Simulation summary

With HSE06 ΔSCF on r²SCAN+rVV10 geometries, we obtain for an F atom (bonded to Si, and to Zr of the surface; F-Si 1.80 Å, F-surface Zr 2.22 Å) of intact adsorbed SiF4 on bare monoclinic ZrO2(-111) (coverage 0.75 per nm²) (remark: not checked against measurements; at best metastable, as a reacted form is lower) a core-level F 1s binding-energy shift (relative to F bonded to Si in gaseous SiF4) of -4.04 eV. With RPBE ΔSCF on r²SCAN+rVV10 geometries, we obtain for an F atom (bonded to C; one of 6 alike) of intact adsorbed hexafluorobutadiene on bare (111)-oriented iridium surface (coverage = 0.98/nm2) (remark: not checked against measurements) a core-level F 1s binding-energy shift (relative to F bonded to C in gaseous C4F6, a mean over 6 such atoms, after adding the adsorbate-free surface's work function) of -3.64 eV. Calculations on an F atom (in F5W; bonded to W; accepting an H bond from O; one of 5 alike) of the adsorbed product of the step O-H* + WF6 → O-WF5* + HF on (100) surface of Si0.5Ge0.5 with each dimer capped by OH at silicon and H at germanium, the groups alternating sides along the row (coverage = 0.82/nm2) with r²SCAN ΔSCF on r²SCAN+rVV10 geometries (remark: not checked against measurements; one random arrangement of the alloy; the product may have lower forms; less sure, as electrons probably drifted into a level that the hole pulls down) yield a core-level F 1s binding-energy shift (relative to F bonded to W in gaseous WF6) of -3.53 eV and a final-state (screening) part of the F 1s shift (relative to F bonded to W in gaseous WF6) of -2.14 eV. With PBEsol ΔSCF on r²SCAN+rVV10 geometries, we obtain for an F atom (bonded to Ta; F-Ta 1.84 Å) of intact adsorbed TaF5 on (101) surface of α-cristobalite SiO2 with a single-silanol density of 4.9 nm⁻² (coverage = 0.61/nm2) (remark: not checked against measurements) a core-level F 1s binding-energy shift (relative to F bonded to Ta in gaseous TaF5, a mean over 5 such atoms) of -0.85 eV. With HSE06 ΔSCF on r²SCAN+rVV10 geometries, we obtain for an F atom (in C4F3; bonded to C; F-C 1.34 Å; one of 2 alike) of reacted hexafluorobutadiene (split into 3 × F (on Al) and C4F3 (on Al and N)) on clean (10-10) surface of AlN (coverage = 1.08/nm2) (remark: not checked against measurements; other products may be lower) a core-level F 1s binding-energy shift (relative to F bonded to C in gaseous C4F6, a weighted mean over 6 such atoms) of -3.41 eV. Calculations on an F atom (in C5HF6O2; bonded to C; F-C 1.32 Å; one of 2 alike) of reacted hexafluoroacetylacetone (enol) (split into C5HF6O2 (on Hf) and H (on O)) on monoclinic HfO2 with a fluorinated (001) face carrying bridging fluorine at an areal density of 7.6 nm⁻² (coverage = 0.95/nm2) with PBEsol ΔSCF on r²SCAN+rVV10 geometries (remark: not checked against measurements; one of several forms of this termination; the surface is metastable, as it has a lower form; other products may be lower) yield a core-level F 1s binding-energy shift (relative to F bonded to C in gaseous Hhfac, a mean over 3 such atoms) of -0.44 eV. Calculations on an F atom (in C4F2; bonded to C; F-C 1.35 Å) of reacted hexafluorobutadiene (split into 4 × F (on Ta) and C4F2 (on Ta)) on bare (110)-oriented tantalum surface (coverage = 0.81/nm2) with RPBE ΔSCF on r²SCAN+rVV10 geometries (remark: not checked against measurements; other products may be lower) yield a core-level F 1s binding-energy shift (relative to F bonded to C in gaseous C4F6, F-C 1.35 Å, after adding the adsorbate-free surface's work function) of -2.95 eV. With CCSD(T) with a fixed core hole on r²SCAN+rVV10 geometries, we obtain for an F atom (bonded to S; F-S 1.56 Å; one of 2 alike) of gaseous sulfur tetrafluoride (SF4) (isolated molecule) a core-level F 1s binding-energy shift (relative to F bonded to H in gaseous HF) of 0.93 eV. Calculations on an F atom (bonded to W) of intact adsorbed WF6 on bare cubic TaN(100), distorted (coverage 0.65 per nm²) with r²SCAN ΔSCF on r²SCAN+rVV10 geometries (remark: not checked against measurements; the thin slab distorts; the surface is metastable, as it has a lower form; a lower magnetic state wasn't used; the slab is probably too thin, so it may be 0.4 eV off; a bond of the surface opens) yield a core-level F 1s binding-energy shift (relative to F bonded to W in gaseous WF6, after adding the adsorbate-free surface's work function) of -6.67 eV, an initial-state part of the F 1s shift (relative to F bonded to W in gaseous WF6, after adding the adsorbate-free surface's work function) of -4.40 eV and a final-state (screening) part of the F 1s shift (relative to F bonded to W in gaseous WF6, after adding the adsorbate-free surface's work function) of -2.27 eV. Calculations on an F atom (bonded to Ga of the surface) of reacted MoF6 (split into F4Mo (on Ga and O) and 2 × F (on Ga)) on clean β-Ga2O3(010) slab (coverage = 0.73/nm2) with HSE06 ΔSCF on r²SCAN+rVV10 geometries (remark: not checked against measurements; the surface is metastable, as it has a lower form; other products may be lower) yield a core-level F 1s binding-energy shift (relative to F bonded to Mo in gaseous MoF6) of -3.76 eV. With RPBE ΔSCF on r²SCAN+rVV10 geometries, we obtain for an F atom (bonded to Al and Ru of the surface; one of 3 alike) of reacted hexafluorobutadiene (split into 3 × F (on Al and Ru) and C4F3 (on Al and Ru)) on clean (110) surface of RuAl (coverage = 1.00/nm2) (remark: not checked against measurements; other products may be lower) a core-level F 1s binding-energy shift (relative to F bonded to C in gaseous C4F6, a mean over 6 such atoms, after adding the adsorbate-free surface's work function) of -5.49 eV. With r²SCAN ΔSCF on r²SCAN+rVV10 geometries, we obtain for an F atom (in F5Mo; bonded to Mo; F-Mo 1.85 Å; one of 2 alike) of reacted MoF6 (split into F5MoO (with O from the slab, on Zn) and F (on Zn)) on clean wurtzite ZnO(10-10) (coverage = 0.75/nm2) (remark: not checked against measurements; other products may be lower; less sure, as electrons probably drifted into a level that the hole pulls down) a core-level F 1s binding-energy shift (relative to F bonded to Mo in gaseous MoF6) of -2.61 eV and a final-state (screening) part of the F 1s shift (relative to F bonded to Mo in gaseous MoF6) of -0.99 eV. With PBEsol ΔSCF on r²SCAN+rVV10 geometries, we obtain for an F atom (bonded to 2 W of the surface; one of 3 alike) of the adsorbed product of the step WF4* → WF3* + F* (earlier: WF6 dissociates at its bond to F, then the fragment gives F to the face) on bare (110)-oriented tungsten surface (coverage = 0.88/nm2) (remark: not checked against measurements; the product may have lower forms) a core-level F 1s binding-energy shift (relative to F bonded to W in gaseous WF6, after adding the adsorbate-free surface's work function) of -3.89 eV. With HSE06 ΔSCF on r²SCAN+rVV10 geometries, we obtain for an F atom (in BF2; bonded to B, and to Si of the surface) of reacted BF3 (split into BF2 (on N and Si) and F (on Si)) on clean β-Si3N4(0001) slab (coverage = 0.67/nm2) (remark: not checked against measurements; the surface is metastable, as it has a lower form; other products may be lower) a core-level F 1s binding-energy shift (relative to F bonded to B in gaseous BF3) of -0.14 eV. With PBEsol ΔSCF on r²SCAN geometries, we obtain for the fluorine-fluorine pair (F_O–F_O) in rock-salt magnesium oxide (charge 0, atom: F with 4 Mg at 1.92 to 2.34 Å, part of the defect) (remark: such values missed their lab check, which had only other elements) a core-level F 1s binding-energy shift (relative to F on O's site at charge +1) of -1.89 eV. With PBEsol ΔSCF on r²SCAN geometries, we obtain for the boron-fluorine pair (B_Si–F_O) in zircon-type hafnium silicate (charge 0, atom: F with 2 Hf at 2.08 to 2.21 Å, 1 B at 2.25 Å and 2 O at 2.39 to 2.45 Å, part of the defect) (remark: such values missed their lab check, which had only other elements) a core-level F 1s binding-energy shift (relative to F on O's site at charge +1) of -2.89 eV. With r²SCAN ΔSCF on r²SCAN+rVV10 geometries, we obtain for an F atom (bonded to Si; one of 3 alike) of intact adsorbed SiF3 on bare (111)-oriented copper surface (coverage = 1.14/nm2) (remark: not checked against measurements) a core-level F 1s binding-energy shift (relative to F bonded to H in gaseous HF, after adding the adsorbate-free surface's work function) of -3.92 eV, an initial-state part of the F 1s shift (relative to F bonded to H in gaseous HF, after adding the adsorbate-free surface's work function) of -0.03 eV and a final-state (screening) part of the F 1s shift (relative to F bonded to H in gaseous HF, after adding the adsorbate-free surface's work function) of -3.89 eV. Calculations on an F atom (in C4F6; bonded to C, and to Ti of the surface; F-C 1.32 Å, F-surface Ti 2.55 Å) of reacted hexafluorobutadiene (rearranged) on clean anatase TiO2(101) (coverage = 0.86/nm2) with r²SCAN ΔSCF on r²SCAN+rVV10 geometries (remark: not checked against measurements; other products may be lower) yield a core-level F 1s binding-energy shift (relative to F bonded to C in gaseous C4F6, F-C 1.35 Å) of 0.64 eV, an initial-state part of the F 1s shift (relative to F bonded to C in gaseous C4F6, F-C 1.35 Å) of 1.93 eV and a final-state (screening) part of the F 1s shift (relative to F bonded to C in gaseous C4F6, F-C 1.35 Å) of -1.29 eV. With CCSD(T) with a fixed core hole on r²SCAN+rVV10 geometries, we obtain for an F atom (bonded to C; one of 6 alike) of gaseous hexafluoroethane (C2F6) (isolated-molecule calculation) a core-level F 1s binding-energy shift (relative to F bonded to H in gaseous HF) of 0.98 eV. With r²SCAN ΔSCF on r²SCAN+rVV10 geometries, we obtain for an F atom (in F5Mo; bonded to Mo; F-Mo 1.84 Å; one of 3 alike) of reacted MoF6 (split into F5Mo (on O and Y) and F (on Y)) on pristine bixbyite-type Y2O3(111) (coverage = 0.52/nm2) (remark: not checked against measurements; other products may be lower; less sure, as electrons probably drifted into a level that the hole pulls down) a core-level F 1s binding-energy shift (relative to F bonded to Mo in gaseous MoF6) of -2.91 eV and a final-state (screening) part of the F 1s shift (relative to F bonded to Mo in gaseous MoF6) of -1.58 eV. Calculations on an F atom (bonded to Al of the surface) of reacted ClF3 (split into Cl (on Al) and 3 × F (on Al)) on bare (111)-oriented aluminum surface (coverage = 0.91/nm2) with PBEsol ΔSCF on r²SCAN+rVV10 geometries (remark: not checked against measurements; other products may be lower) yield a core-level F 1s binding-energy shift (relative to F bonded to Cl in gaseous ClF3, a mean over 3 such atoms, after adding the adsorbate-free surface's work function) of -4.29 eV. Calculations on an F atom (bonded to Ge of the surface; one of 3 alike) of reacted ClF3 (split into Cl (on Ge) and 3 × F (on Ge)) on bare Ge(100) in the p(2×2) buckled-dimer reconstruction (coverage = 0.78/nm2) with HSE06 ΔSCF on r²SCAN+rVV10 geometries (remark: not checked against measurements; other products may be lower) yield a core-level F 1s binding-energy shift (relative to F bonded to Cl in gaseous ClF3, a mean over 3 such atoms) of -4.44 eV. With r²SCAN ΔSCF on r²SCAN+rVV10 geometries, we obtain for an F atom (bonded to W) of intact adsorbed WF6 on bare (0001)-oriented cobalt surface (coverage = 1.19/nm2) (remark: not checked against measurements; partly dissociated, with a bond stretched by over 18%) a core-level F 1s binding-energy shift (relative to F bonded to W in gaseous WF6, after adding the adsorbate-free surface's work function) of -4.71 eV, an initial-state part of the F 1s shift (relative to F bonded to W in gaseous WF6, after adding the adsorbate-free surface's work function) of -1.86 eV and a final-state (screening) part of the F 1s shift (relative to F bonded to W in gaseous WF6, after adding the adsorbate-free surface's work function) of -2.85 eV. With HSE06 ΔSCF on r²SCAN+rVV10 geometries, we obtain for an F atom (bonded to In of the surface; F-surface In 2.09 Å) of reacted ClF3 (split into ClF2O (with O from the slab, on In) and F (on In)) on amorphous InGaZnO4 with 6.9 OH groups/nm² (coverage = 0.86/nm2) (remark: not checked against measurements; one small patch, and a learned potential made the glass; the surface is metastable, as it has a lower form; other products may be lower) a core-level F 1s binding-energy shift (relative to F bonded to Cl in gaseous ClF3, a mean over 3 such atoms) of -5.40 eV.